Computed values

CaMnSb2(101) in P4/nmm, #129, 4.0 Å slab by PBEsol+DMFT (remark: not the ground state) => maximum long-time d-shell magnetic moment in the paramagnetic phase 3.683 μB, largest instantaneous d-shell moment m_inst 3.795 μB
La2Co2GeSi in P4mm, #99 by PBEsol+DMFT => maximum long-time d-shell magnetic moment in the paramagnetic phase 0.340 μB, largest instantaneous d-shell moment m_inst 1.433 μB
Co2FeAl in Fm-3m, #225 by PBEsol+DMFT => maximum long-time d-shell magnetic moment in the paramagnetic phase 2.547 μB, largest instantaneous d-shell moment m_inst 2.763 μB
MnAuCuAl in F-43m, #216, neutral Au antisite on the Mn site (AuMn), 32 atoms per supercell by PBEsol+DMFT => maximum long-time d-shell magnetic moment in the paramagnetic phase 3.549 μB, largest instantaneous d-shell moment m_inst 3.675 μB
Ni5GeS2 in I4/mmm, #139 by PBEsol+DMFT => maximum long-time d-shell magnetic moment in the paramagnetic phase 0.097 μB, largest instantaneous d-shell moment m_inst 1.036 μB, quasiparticle mass enhancement factor m*/m_b 1.369
alpha-GeSe in Pnma, #62, Mn atom occupying a Ge lattice site (MnGe), substituted fraction x = 1/16 by PBEsol+DMFT => maximum long-time d-shell magnetic moment in the paramagnetic phase 4.791 μB, largest instantaneous d-shell moment m_inst 4.814 μB
MnCo2 in Fd-3m, #227, Cr atom occupying a Mn lattice site (CrMn), substituted fraction x = 1/8 by PBEsol+DMFT => maximum long-time d-shell magnetic moment in the paramagnetic phase 3.588 μB, largest instantaneous d-shell moment m_inst 3.743 μB
Ru2Co7Cu7 in P3m1, #156, Ir atom occupying a Co lattice site (IrCo) (site 5 of 7), 14.3% Ir doping by PBEsol+DMFT => maximum long-time d-shell magnetic moment in the paramagnetic phase 1.097 μB, largest instantaneous d-shell moment m_inst 1.697 μB
cubic double perovskite Ba2YMoO6, Sn atom occupying a Mo lattice site (SnMo), substituted fraction x = 1/4 by PBEsol+DMFT => maximum long-time d-shell magnetic moment in the paramagnetic phase 0.520 μB, largest instantaneous d-shell moment m_inst 1.589 μB
Mn2Al3Si2 in Cm, (010) surface, 4.5 Å film by PBEsol+DMFT => maximum long-time d-shell magnetic moment in the paramagnetic phase 2.805 μB, largest instantaneous d-shell moment m_inst 3.113 μB
brownmillerite-type Ca2MnAlO5 by PBEsol+DMFT => maximum long-time d-shell magnetic moment in the paramagnetic phase 3.872 μB, largest instantaneous d-shell moment m_inst 3.956 μB
FeRhPd in P4/nmm, #129 by PBEsol+DMFT => maximum long-time d-shell magnetic moment in the paramagnetic phase 2.571 μB, largest instantaneous d-shell moment m_inst 2.823 μB
Cr2Ag2SbS6 in C2/m, (010) surface, 5.4 Å film by PBEsol+DMFT => maximum long-time d-shell magnetic moment in the paramagnetic phase 3.126 μB, largest instantaneous d-shell moment m_inst 3.378 μB
CuZn2WO6 in P1, #1 by PBEsol+DMFT => maximum long-time d-shell magnetic moment in the paramagnetic phase 0.839 μB, largest instantaneous d-shell moment m_inst 0.937 μB
RuFeIr4(110) in Pmmm, #47, 4.4 Å slab by PBEsol+DMFT => maximum long-time d-shell magnetic moment in the paramagnetic phase 2.204 μB, largest instantaneous d-shell moment m_inst 2.618 μB
Cr3PdN in R-3m, #166 by PBEsol+DMFT (remark: not the ground state) => maximum long-time d-shell magnetic moment in the paramagnetic phase 1.046 μB, largest instantaneous d-shell moment m_inst 2.317 μB
Ta2VN3 in P-6m2 by PBEsol+DMFT => maximum long-time d-shell magnetic moment in the paramagnetic phase 0.056 μB, largest instantaneous d-shell moment m_inst 1.680 μB
hexagonal BaTiO3 in P63/mmc, Cr substituting for Ti (site 1 of 2), 1 in 6 by PBEsol+DMFT => maximum long-time d-shell magnetic moment in the paramagnetic phase 1.968 μB, largest instantaneous d-shell moment m_inst 2.332 μB
VW2CN2 in P-6m2, Mo substituting for W, 1 in 8 by PBEsol+DMFT => maximum long-time d-shell magnetic moment in the paramagnetic phase 0.145 μB, largest instantaneous d-shell moment m_inst 1.707 μB
CrMn2Si in Fm-3m, #225 by PBEsol+DMFT => maximum long-time d-shell magnetic moment in the paramagnetic phase 0.266 μB, largest instantaneous d-shell moment m_inst 1.879 μB, quasiparticle mass enhancement factor m*/m_b 1.373
Ba3CaFe2O9 in P-3m1, #164, neutral Fe monovacancy (VFe), 30 atoms per supercell by PBEsol+DMFT => maximum long-time d-shell magnetic moment in the paramagnetic phase 2.909 μB, largest instantaneous d-shell moment m_inst 3.170 μB
MgHfRhGa in F-43m, #216 by PBEsol+DMFT => maximum long-time d-shell magnetic moment in the paramagnetic phase 0.067 μB, largest instantaneous d-shell moment m_inst 1.179 μB, quasiparticle mass enhancement factor m*/m_b 1.050
AgCuO2 in P21/c, #14 by PBEsol+DMFT => maximum long-time d-shell magnetic moment in the paramagnetic phase 0.080 μB, largest instantaneous d-shell moment m_inst 0.803 μB, quasiparticle mass enhancement factor m*/m_b 1.097
Sr4MnSnO8 in P4/mmm, #123, Se atom occupying an O lattice site (SeO) (next to 1 Sn), substituted fraction x = 1/16 by PBEsol+DMFT (remark: not the ground state) => maximum long-time d-shell magnetic moment in the paramagnetic phase 2.991 μB, largest instantaneous d-shell moment m_inst 3.191 μB
Pd2TeSe6 in P-31m by PBEsol+DMFT => maximum long-time d-shell magnetic moment in the paramagnetic phase 0.063 μB, largest instantaneous d-shell moment m_inst 0.927 μB, quasiparticle mass enhancement factor m*/m_b 1.042
L21 NbCo2Al by PBEsol+DMFT => maximum long-time d-shell magnetic moment in the paramagnetic phase 0.570 μB, largest instantaneous d-shell moment m_inst 1.709 μB
MoAl5 in C2/c, #15, Mn atom occupying an Al lattice site (MnAl) (next to 9 Al and 3 Mo), substituted fraction x = 1/30 by PBEsol+DMFT => maximum long-time d-shell magnetic moment in the paramagnetic phase 3.192 μB, largest instantaneous d-shell moment m_inst 3.399 μB
wolframite-type NiMoO4 in P2/c, Pd substituting for Ni, 1 in 4 by PBEsol+DMFT => maximum long-time d-shell magnetic moment in the paramagnetic phase 1.822 μB, largest instantaneous d-shell moment m_inst 1.878 μB
Ti2VSi2(100) in P4/mbm, #127, 6.4 Å slab by PBEsol+DMFT => maximum long-time d-shell magnetic moment in the paramagnetic phase 1.334 μB, largest instantaneous d-shell moment m_inst 2.313 μB, quasiparticle mass enhancement factor m*/m_b 1.732
Ba2NiBiO6 in Fm-3m, #225 by PBEsol+DMFT => maximum long-time d-shell magnetic moment in the paramagnetic phase 0.231 μB, largest instantaneous d-shell moment m_inst 1.268 μB
TiZn(101) in P4/mmm, #123, 4.5 Å slab by PBEsol+DMFT => maximum long-time d-shell magnetic moment in the paramagnetic phase 0.646 μB, largest instantaneous d-shell moment m_inst 1.848 μB, quasiparticle mass enhancement factor m*/m_b 1.518
perovskite LaNiO3 in R-3c, #167, Te atom occupying a Ni lattice site (TeNi), 12.5% Te doping by PBEsol+DMFT => maximum long-time d-shell magnetic moment in the paramagnetic phase 1.446 μB, largest instantaneous d-shell moment m_inst 1.658 μB